InGa5PAs5 (Cm) by TPSS (remark: doubtful: it includes the strain energy of another functional's geometry) => formation energy from the elements -0.31 eV per atom
WNbGe₂Si₂ (C2/m) by SevenNet-l3i5 (machine-learned potential) => formation energy from the elements -0.23 eV per atom
Ga₄AuAg₂Sr (I4/mmm) by MACE-MPA-0 (machine-learned potential) => formation energy from the elements -0.28 eV per atom
TaZr₃Te₈ (R-3m), sheet, 1L by r2SCAN+D3(BJ) => formation energy from the elements -0.77 eV per atom
Ni₇Pd₅ (Cmmm) by HSE (remark: doubtful: it includes the strain energy of another functional's geometry) => formation energy from the elements -0.17 eV per atom
AuScBaTe₃ (Cmcm) by SevenNet-l3i5 (machine-learned potential) => formation energy from the elements -1.14 eV per atom
RhRu₄Sc₅ (P4/mmm) by HSE (remark: doubtful: it includes the strain energy of another functional's geometry) => formation energy from the elements -0.83 eV per atom
Co₅Ta (Cmmm) by r2SCAN+rVV10 => formation energy from the elements -0.03 eV per atom
Ge₂Mg₂S₃Te (Cm) by HSE => formation energy from the elements -0.70 eV per atom
Sc₂Sb₂Se₃Te₃ (Cm) by PET-OMAD-S+D3(BJ) (machine-learned potential) => formation energy from the elements -0.74 eV per atom
InCu₂Pt₃ (Cmmm) by HSE (remark: doubtful: it includes the strain energy of another functional's geometry) => formation energy from the elements -0.41 eV per atom
Nb₃TaY₂Ge₄ (C222) by r²SCAN => formation energy from the elements -0.68 eV per atom
Sn₃IrCa (I4mm) by r²SCAN => formation energy from the elements -0.42 eV per atom
digallium tritelluride (Ga₂Te₃) (Cc) by OFR2 (remark: doubtful: it includes the strain energy of another functional's geometry) => formation energy from the elements -0.34 eV per atom; vs experiment: Ga2Te3 (F-43m): formation enthalpy = -199 kJ/mol, or -0.4125 eV/atom (298 K, calorimetry)
Si7C5Ge2 (I-4m2) by r2SCAN+rVV10 (remark: doubtful: it includes the strain energy of another functional's geometry) => formation energy from the elements 0.07 eV per atom
GaAlIn₈P₄Sb₆ (C2) by MACE-MPA-0 (machine-learned potential) => formation energy from the elements -0.16 eV per atom